Sr2AuTaO6 [I4/m] | DFT (r2SCAN) | formation energy -2.5 eV/atom
rhombohedral Th₂N₂BrF [R3m] | DFT (r2SCAN) | formation energy -2.6 eV/atom
orthorhombic TiWO₂F₆ [Amm2] | r²SCAN+rVV10 | lowest optical vibration 76 cm⁻¹ | highest vibration at Γ, with the longitudinal shift 1062 cm⁻¹ | total width of the hyperbolic ranges 772 cm⁻¹
monoclinic Li₂BeH₄ [Pc], treated as non-magnetic | DFT (r2SCAN) | formation energy -0.3 eV/atom
PbBeSiO4 [Cc] | hybrid DFT (HSE06) | calculated band gap 5.2 eV
Tl4SiO4 [P42/n] | DFT (r2SCAN) | density-of-states mass of the electrons 1.28 mₑ | electron mass in the lightest direction 0.60 mₑ | electron mass in the heaviest direction 1.98 mₑ | electrons' distance to the next band at their edge 0.37 eV | density-of-states mass of the holes 4.50 mₑ | hole mass in the lightest direction 1.29 mₑ
tetragonal InBi [P4/nmm], compare: structure | LDA against the same structure | energy in LDA above the lower structure in its try's report -51 meV per atom
hexagonal Sr₃RhPt₂ [P6₃/mcm] | DFT-PBEsol | magnetic moment 0.0 μB/atom